| Compound | Space group | Case | Functional | Remark | Result |
|---|---|---|---|---|---|
| ordered MoGe0.75Si1.25 | #99 | neutral Mo-on-Ge antisite defect (Mo_Ge) (site 3 of 3), calculated in a cell of 48 atoms | r2SCAN+D3(BJ)-ATM | - | average DOS within approximately ±0.4 eV of the Fermi level 0.221 states/eV per atom |
| CsFeGaF6 | #149 | - | PBEsol | - | bulk modulus K 35 GPa |
| RaThN2 | #194 | neutral Th vacancy defect (Vac_Th), calculated in a cell of 32 atoms | PBEsol | doubtful: the moment doesn't fit the electron count, so bands are partly filled on this k-mesh | theoretical max. energy gap near EF 0.562 eV; theoretical E_gap (HOMO-LUMO) 0.000 eV |
| InCrS3 | - | neutral S vacancy defect (Vac_S) (next to 1 Cr and 2 In) in a sheet, calculated in a cell of 20 atoms | HISS | doubtful | EA 5.2 eV |
| PtAl3 | #62 | - | MACE-MPA-0 (machine-learned potential) | - | average volume per atom 16 Å^3/atom |
| CoPt2Cu | #123 | (110) face, t_film = 3.8 Å | HSE06 | doubtful: the cells may be in different spin or electronic states, so their differences needn't come from the stated change | magnetic moment 0.7 μB/atom |
| TeSe5 | #5 | neutral native Te interstitial (Te_i), calculated in a cell of 36 atoms | PBE0@PBE | doubtful | theoretical max. energy gap near EF 1.243 eV; theoretical E_gap (HOMO-LUMO) 1.243 eV |
| hcp hafnium metal | - | - | PBEsol | - | average DOS within approximately ±0.2 eV of the Fermi level 0.821 states/eV per atom |
| ScIrAl2 | - | film, in (001) orientation,, ca. 14 Å thick, in the ordered crystal's own setting | HLE17 | - | average DOS within approximately ±0.2 eV of the Fermi level 0.589 states/eV per atom |
| Mo4Cr3 | #139 | W incorporated on the Cr sublattice (W_Cr) (8-fold site), 1 out of 15 | PBEsol | - | average DOS within approximately ±0.4 eV of the Fermi level 0.824 states/eV per atom |
| YAgAl | #157 | Ni incorporated on the Ag sublattice (Ni_Ag) (next to 6 Al and 3 Y), 1 out of 9 | optPBE-vdW | - | average DOS within approximately ±0.4 eV of the Fermi level 0.627 states/eV per atom |
| CoSe2 (cobalt diselenide) | - | film, in (100) orientation,, roughly 9 angstroms thick | PBEsol | - | theoretical VBM–CBM gap 0.0 eV |
| K2CaCdSb2 | #115 | Sn incorporated on the Sb sublattice (Sn_Sb), 1 out of 8 | B3PW91 | doubtful | theoretical max. energy gap near EF 1.104 eV; theoretical E_gap (HOMO-LUMO) 1.104 eV |
| SrIn5 | P6/mmm | (10-10) surface, 17.9 Å film | r2SCAN | - | average nearest-neighbor distance 3.120 angstrom; film thickness t from the outermost nuclear positions 16.46 angstrom; minimum nearest-neighbour distance 2.982 angstrom |
| Sb2Se2Te | #160 | Ga incorporated on the Sb sublattice (Ga_Sb) (next to 6 Se), 1 out of 14 | HSE06 | doubtful: it includes the strain energy of another functional's geometry | substitution energy -0.4 eV |
| V3RuTe6 | #148 | - | PBEsol | not the ground state | average volume per atom 22 Å^3/atom |
| Ca3Mg4Y2 | P-3m1 | (11-20) surface, 11.0 Å film | r2SCAN | - | surface energy 0.8 J/m2 |
| inverse Heusler Fe2CoAl | - | (110) face, t_film = 4.0 Å | HISS | doubtful: it includes the strain energy of another functional's geometry | surface energy 1.6 J/m2 |
| Ca2Pd3 | #127 | (100) face, t_film = 7.0 Å | HSE06 | - | average DOS within approximately ±0.2 eV of the Fermi level 0.292 states/eV per atom |
| TiNiAl2 | #156 | - | PBEsol | - | bulk modulus K 120 GPa |
| Sc4CNO2 | I4/mmm | (100) surface, 9.0 Å film | HSE06 | - | theoretical VBM–CBM gap 0.0 eV |
| YTl2InBr6 | R3 | Pb substituting for Tl (site 2 of 2), 1 in 6 | PBEsol | - | substitution energy 1.6 eV |
| HfNb2Ti3C6 | #12 | neutral C vacancy defect (Vac_C) (site 2 of 2), calculated in a cell of 36 atoms | PBEsol | - | average DOS within approximately ±0.4 eV of the Fermi level 0.263 states/eV per atom |
| Ba2Pd6CuP | #166 | - | PBEsol | - | average DOS within approximately ±0.2 eV of the Fermi level 0.274 states/eV per atom |